First-principles data

With r2SCAN, we obtain for FeRh₄Cu [P4/mmm, #123] a states at the Fermi level of 1.31 per eV per atom.
With r2SCAN+rVV10, we obtain for Tl₂Ag₂ThS₄ [C2/m, #12] a mean Bader charge (Tl) of 0.62 e, a mean Bader charge (Ag) of 0.31 e, a mean Bader charge (Th) of 2.32 e and a mean Bader charge (S) of -1.04 e.
Calculations on Ra₂PoF₂ [I4/mmm, #139] with r2SCAN+rVV10 yield a field gradient Vzz (Ra) of 12.6 ×10²¹ V/m², a field gradient's asymmetry (Ra) of 0.00, a field gradient Vzz (Po) of 8.94 ×10²¹ V/m², a field gradient's asymmetry (Po) of 0.00, a field gradient Vzz (F) of 0.014 ×10²¹ V/m² and a field gradient's asymmetry (F) of 0.00.
With r2SCAN, we obtain for ThNiPH [P4/nmm, #129] a volume of 14 Å³/atom.
Calculations on Ca2RhIrN2 [Pmmm] with r2SCAN yield an elastic constant (C11) of 465 GPa, an elastic constant (C12) of 59.1 GPa, an elastic constant (C13) of 71.4 GPa, an elastic constant (C22) of 361 GPa, an elastic constant (C23) of 70.0 GPa and an elastic constant (C33) of 74.3 GPa.
Calculations on CsLiTlBr3 [P21/m] with r2SCAN+rVV10 shifted to the HSE06 gap yield an onset of direct absorption at 1 per μm of 4.65 eV, a calculated onset above band gap of 0.24 eV, an onset of direct absorption at 10 per μm of 4.98 eV, a direct absorption at 589 nm of 0.00 per μm and an efficiency of an ideal solar cell 0.5 μm thick by direct absorption of 0.0 %.
Calculations on CaPdCuAl [R3m, #160] with r2SCAN yield a field gradient Vzz (Al) of 4.32 ×10²¹ V/m², a field gradient's asymmetry (Al) of 0.00, a quadrupole coupling size (Al) of 15.3 MHz and a highest NQR line (Al) of 4.60 MHz.
With r2SCAN, we obtain for Rb₂KPb₂F₇ [C2/m, #12] a calculated least direct gap of 4.91 eV and a calculated band gap with spin-orbit coupling of 3.94 eV.
Calculations on ordered CaSn₀.₅Ge₀.₅ [P2₁/m, #11] with r2SCAN yield a volume of 27 Å³/atom.
With r2SCAN+rVV10, we obtain for Sc₄SnTe₄ [C2/m, #12] a states at Fermi level with spin-orbit coupling of 0.15 per eV per atom.
Calculations on Sn₂Se₂S [Immm, #71] with r2SCAN+rVV10 yield an elastic constant (C44) of 9.9 GPa, an elastic constant (C55) of 19.8 GPa and an elastic constant (C66) of 20.8 GPa.
With r2SCAN, we obtain for NbCuGaAl [Pmmm, #47] an elastic constant (C11) of 265 GPa, an elastic constant (C12) of 104 GPa, an elastic constant (C13) of 89.6 GPa, an elastic constant (C22) of 261 GPa, an elastic constant (C23) of 95.1 GPa and an elastic constant (C33) of 257 GPa.